Calculated properties

| crystal | space group | case | functional | substitution energy E_sub [eV] |
|---|---|---|---|---|
| Ca2Pd3AuSi4 | #115 | In_{Au}, site fraction 1/4 | DFT-PBEsol | 0.96 |